Computed values

- ZnMgK2F6 (Fm-3m), neutral copper in an interstitial position, cell size N_atoms = 30: PBE (remark: doubtful) total magnetic moment per cell 0.999 Bohr magnetons, max. atomic spin moment m_s 0.280 Bohr magnetons
- CdMg2O3 (Immm), (010) surface plane, 6.7 Å thick film: PBE0@PBE E_vac − E_CBM 2.68 eV
- Ti3S5Se, neutral S vacancy (site 2 of 5) in a sheet, 27-atom cell, from the pure elements: PET-OMat-S (machine-learned potential) formation energy 1.76 eV
- CsCNO (Pnma), (010) surface, 9.6 Å film: PBE+D4 (remark: doubtful: it includes the strain energy of another functional's geometry) surface energy 0.10 J/m^2
- hafnium germanate (I41/a), neutral hafnium-on-germanium antisite, cell size N_atoms = 24: HSE06@PBE calculated largest energy gap near the Fermi level 6.116 eV, calculated E_gap (HOMO-LUMO) 6.116 eV
- B1 sodium hydride, (110) surface plane, 6.8 Å thick film: PBE VBM depth below vacuum 4.25 eV
- antifluorite magnesium germanide (Fm-3m), copper atom occupying a magnesium lattice site, 1-in-32 replacement: WC (remark: doubtful: it includes the strain energy of another functional's geometry) substitution energy E_sub 1.28 eV
- TiNbSi4 (F222): PBE a 4.822 Å, b lattice parameter 8.337 Å, cell length c 8.631 Å, calculated density 4.845 g cm⁻³, average nearest-neighbor distance 2.551 Å, mean separation ⟨d⟩ between niobium and its 10 closest neighbors 2.707 Å
- Hf2SrBaO6 (Cmmm): PBE bulk modulus B_0 150 GPa
- ordered Zr0.2Ti0.8N (I4/m), neutral titanium monovacancy, 30-atom cell, chemical potentials of the pure elements: SevenNet-l3i5 (machine-learned potential) formation energy 3.04 eV
- 2H-WSSe, sheet, 4-layer-thick film: r²SCAN+D3(BJ) energy of cleavage 0.55 J/m^2
- beta-gallium oxide, neutral gallium monovacancy (6-fold site), cell size N_atoms = 30: r2SCAN mean radial displacement of the defect's first coordination shell (positive outward) 0.192 Å, max. displacement of host atoms 0.386 Å
- Co2Zr (Fd-3m): LDA DOS within ~0.4 eV of E_F 1.243 states/eV per atom
- AlF3 (Pm-3m), neutral Al vacancy, 32-atom cell: LDA total magnetic moment per cell 3 Bohr magnetons, max. atomic spin moment m_s 0.441 Bohr magnetons
- ZrSnHf2Si4O16 (Immm): SevenNet-l3i5 (machine-learned potential) average volume per atom 10.4 Å^3/atom
- Al2GaScO6 (R3): MACE-MPA-0+D3(BJ) (machine-learned potential) Hill shear modulus 103.5 GPa, Young's modulus (Voigt–Reuss–Hill average) 266.9 GPa, Γ-point frequency of the computational cell's topmost phonon branch 704.5 cm-1, mixing enthalpy with respect to R-3 GaAlO3 and R-3 ScAlO3 6.411 meV/atom, Hill-averaged Poisson ratio 0.289, polycrystalline longitudinal sound velocity 8.733 km/s
- AuCsO (I4/mmm): HSE06@PBE calculated band gap 2.57 eV
- ordered Sc0.8Al0.2N (I4/mmm): PBEsol calculated band gap 0.00 eV
- MgZnO2 (C2/m), Ga substituting for Zn (site 1 of 2), 1 in 9: PBE a 13.31 Å, b lattice parameter 3.056 Å, cell length c 6.086 Å, average distance from the dopant site to its 6 nearest neighbors 2.085 Å, relative change in volume per atom 1.454 %
- tetragonal zirconia, (100) surface plane, 5.4 Å thick film: PBE E_vac − E_CBM 2.30 eV; vs experimental value: ZrO2 (phase not stated): electron affinity 2.07 eV
- TaNb3 (Fm-3m), V substituting for Ta, 1 in 8: SCAN (remark: doubtful) DOS within ~0.4 eV of E_F 1.343 states/eV per atom
- PtMo, (100) film, ~11 Å thick ({0001} of the parent hexagonal lattice): SCAN DOS within ~0.2 eV of E_F 0.799 states/eV per atom
- Hf5ZrN4 (Pm): rSCAN DOS within ~0.4 eV of E_F 0.314 states/eV per atom
- In3PAsSb (Imm2), tellurium atom occupying an antimony lattice site, 1-in-5 replacement: PBEsol a 4.357 Å, b lattice parameter 4.366 Å, cell length c 18.66 Å, average distance from the dopant site to its 4 nearest neighbors 2.882 Å, relative change in volume per atom 0.888 %